r2SCAN+U shifted to the HSE06 gap run on Ca2MnO6W (No. 146) finished: photon energy hν at the 1 per micron onset of direct absorption = 3.34 eV, theoretical onset–gap separation (E_onset − E_gap) = 0.05 eV, photon energy hν at the 10 per micron onset of direct absorption = 3.44 eV, α at 589 nm (direct transitions only) = 0.00 per μm, ideal solar cell efficiency η (thickness L = 0.5 μm, direct absorption) = 2.0 %
r2SCAN with spin–orbit coupling run on AsP2Rb2 (No. 69) finished: valence-band spin-splitting energy = 0.00 meV, valence-band spin-splitting strength α_v = 0.00 eV Å, conduction-band spin splitting = 0.00 meV, conduction-band spin-splitting coefficient α = 0.00 eV Å
r²SCAN run on CuPtSe3 (No. 12) finished: Cu 3d contribution to N(E_F) in states per eV per Cu atom = 0.45, Pt 5d contribution to N(E_F) in states per eV per Pt atom = 0.30, Se 4p contribution to N(E_F) in states per eV per Se atom = 0.64
r²SCAN run on MoU2 (No. 69) finished: crystal density = 16.8 g/cm^3
r²SCAN run on Heusler Ni2ScSn finished: ħω_p = 4.11 eV, Fermi-surface rms average of v_F = 4.16 ×10⁵ m/s, λ × ρ_0 = 12.7 ×10⁻¹⁶ Ω m²
r2SCAN+rVV10 run on Ag6TaVS8 (P-4m2) finished: occupied S 3p band centre relative to the VBM = -3.32 eV
r²SCAN run on Mg2NiZn2 (No. 72) finished: density of states at the Fermi level = 0.28 per eV per atom
r²SCAN run on Ba5Ca4Sr2 (No. 12) finished: mean atomic volume = 56.5 A^3/atom
r2SCAN+rVV10 run on La3SiTe2 (No. 71) finished: DOS at the Fermi level (SOC included) = 0.37 per eV per atom
r²SCAN run on Zr6Sb2As (Amm2) finished: ħω_p = 2.26 eV, Fermi-surface rms average of v_F = 2.08 ×10⁵ m/s, λ × ρ_0 = 24.1 ×10⁻¹⁶ Ω m², minimum plasma frequency = 2.18 eV, ω_p,max = 2.30 eV, ρ × λ (best axis) = 22.7 ×10⁻¹⁶ Ω m²
r²SCAN run on Ag6F12Zn (No. 148) finished: ħω_p = 0.73 eV, Fermi-surface rms average of v_F = 0.91 ×10⁵ m/s, λ × ρ_0 = 91.6 ×10⁻¹⁶ Ω m², minimum plasma frequency = 0.64 eV, ω_p,max = 0.87 eV, ρ × λ (best axis) = 66.1 ×10⁻¹⁶ Ω m²
r²SCAN run on CuLi2O8W2 (No. 2) finished: elastic tensor component C11 = 211 GPa, elastic tensor component C12 = 70.2 GPa, elastic tensor component C13 = 64.8 GPa, elastic tensor component C22 = 209 GPa, elastic tensor component C23 = 72.4 GPa, elastic tensor component C33 = 151 GPa
r²SCAN run on GeMgNa2O4 (No. 7) finished: ∂E_g/∂p = 62.2 meV/GPa, theoretical slope of E_g versus the natural logarithm of volume = -4.56 eV, theoretical change in the smallest direct energy gap per unit volumetric strain = -4.77 eV, bulk modulus B = 73.3 GPa
r2SCAN+rVV10 run on HfSnBi (P4/nmm) finished: mean atomic volume = 24.4 A^3/atom
r²SCAN run on BaInPd2Si (No. 129) finished: bulk modulus = 81 GPa
r2SCAN+rVV10 run on C8H10N4O4 (No. 2) finished: mean atomic volume = 8.8 A^3/atom